Calculated properties

Hf2Ti4In2C (hafnium titanium indium carbide) (space group I4/mmm), neutral antisite In on the Ti sublattice (InTi), 36-atom cell, from the pure elements by r²SCAN+SOC (remark: doubtful: it includes the strain energy of another functional's geometry) -> E_form 1.06 eV